Calculated properties

When Ge$_{2}$Na$_{2}$S$_{6}$Zn in Cc is calculated with r2SCAN, the band centre from the valence band top (filled shells, S 3p) is -1.97 eV. When Co$_{8}$Hf$_{3}$Ni in R3m is calculated with r2SCAN, the electrons per atom (filled shells, Hf 5d) is 3.2, the band centre from the Fermi level (filled shells, Hf 5d) is -2.86 eV, the electrons per atom (filled shells, Co 3d) is 7.8, the band centre from the Fermi level (filled shells, Co 3d) is -2.69 eV, the electrons per atom (filled shells, Ni 3d) is 8.8 and the band centre from the Fermi level (filled shells, Ni 3d) is -1.79 eV.